Calculations on As on Si's site next to F on O's site in α-quartz SiO2 (P3221) (charge +1, spin 1/2, about C1 symmetry, nucleus: O with 2 Si at 1.64 Å, 2.59 Å from the atom with the most spin) with r2SCAN on HSE06 geometries (remark: this charge is never the stable one; the sign means little, as η is near 1) yield a ¹⁷O C_Q of -4.41 MHz. Calculations on N on O's site in θ-Al2O3 (C2/m) (charge 0, spin 1/2, on the O site with 3 Al at a mean 1.79 Å, about Cs symmetry, nucleus: O with 3 Al at 1.75 to 1.88 Å, 2.76 Å from the atom with the most spin, mean of 2 alike) with r2SCAN on HSE06 geometries yield a ¹⁷O C_Q of 2.80 MHz and a net spin within the atom's Voronoi cell of 0.013 electrons. With r2SCAN on HSE06 geometries, we obtain for a native O interstitial (O_i) in monoclinic hafnia (P2_1/c, #14) (charge +1, spin 1/2, about C1 symmetry, nucleus: O with 1 O at 1.38 Å and 3 Hf at 2.17 to 2.34 Å, 1.38 Å from the atom with the most spin) a ¹⁷O C_Q of -15.4 MHz and a net spin within the atom's Voronoi cell of 0.143 electrons.